At the revTPSS level, a neutral Al interstitial in Al6PAs5 [P-4m2] (48-atom cell, from the pure elements) (remark: doubtful: it includes the strain energy of another functional's geometry) shows a formation energy E<sub>f</sub> of 3.63 eV.